We ran PBEsol on In5AsSb4 [I-4] (remark: without LO-TO splitting) and found that its highest phonon wavenumber at q = 0 (without LO–TO splitting) is 202 cm-1.

We ran PET-OMat-S (machine-learned potential) on the Ti-Ag-Al compound TiAg6Al [Pmm2] (remark: without LO-TO splitting) and found that its highest phonon wavenumber at q = 0 (without LO–TO splitting) is 200 cm-1.

We ran SevenNet-l3i5 (machine-learned potential) on MgP2 (magnesium phosphide) [Cmce] (remark: without LO-TO splitting) and found that its highest phonon wavenumber at q = 0 (without LO–TO splitting) is 445 cm-1.

When the Li-Hf-Rh-Sn compound LiHfRhSn [F-43m] is calculated with HSE06 (remark: without LO-TO splitting), the highest phonon wavenumber at q = 0 (without LO–TO splitting) is 400 cm-1.

When NaAu3TiTe4 [P-43m] is calculated with SevenNet-0 (machine-learned potential) (remark: without LO-TO splitting), the highest phonon wavenumber at q = 0 (without LO–TO splitting) is 188 cm-1.

When ordered Ge0.5Si0.5O2 [Cmmm] (lattice fixed to that of SnSiO4) is calculated with PBEsol (remark: without LO-TO splitting), the highest phonon wavenumber at q = 0 (without LO–TO splitting) is 710 cm-1.

When Ga3AlNP3 [Amm2] is calculated with PBEsol (remark: without LO-TO splitting), the highest phonon wavenumber at q = 0 (without LO–TO splitting) is 459 cm-1.

We ran PBEsol on the Ta-Mo compound Ta4Mo [R-3m] (remark: without LO-TO splitting) and found that its highest phonon wavenumber at q = 0 (without LO–TO splitting) is 208 cm-1.

When Ta3MoN2 (tantalum molybdenum nitride) [P3m1] is calculated with PBEsol (remark: without LO-TO splitting), the highest phonon wavenumber at q = 0 (without LO–TO splitting) is 565 cm-1.

When MgMnSn2O6 (magnesium manganese tin oxide) [R3] is calculated with SevenNet-l3i5 (machine-learned potential) (remark: without LO-TO splitting), the highest phonon wavenumber at q = 0 (without LO–TO splitting) is 586 cm-1.

When ordered TaW0.2Mo0.8 [P4/mmm] is calculated with MACE-MPA-0 (machine-learned potential) (remark: without LO-TO splitting), the highest phonon wavenumber at q = 0 (without LO–TO splitting) is 227 cm-1.

When the Zr-In compound ZrIn6 [Fm-3m] is calculated with PET-MAD-S 1.6 (machine-learned potential) (remark: without LO-TO splitting), the highest phonon wavenumber at q = 0 (without LO–TO splitting) is 171 cm-1.

We ran PBEsol on the Pt-Li compound Pt5Li [P4/mmm] (remark: without LO-TO splitting) and found that its highest phonon wavenumber at q = 0 (without LO–TO splitting) is 441 cm-1.

We ran MACE-MPA-0 (machine-learned potential) on Sb2RuFeO6 [P4/mmm] (remark: without LO-TO splitting) and found that its highest phonon wavenumber at q = 0 (without LO–TO splitting) is 647 cm-1.

When the Ir-Ni compound IrNi5 [Cmmm] is calculated with SevenNet-0 (machine-learned potential) (remark: without LO-TO splitting), the highest phonon wavenumber at q = 0 (without LO–TO splitting) is 268 cm-1.

We ran PET-OMat-S (machine-learned potential) on the Zr-Ta-Nb-Ru compound Zr2Ta2NbRu [C2/m] (remark: without LO-TO splitting) and found that its highest phonon wavenumber at q = 0 (without LO–TO splitting) is 277 cm-1.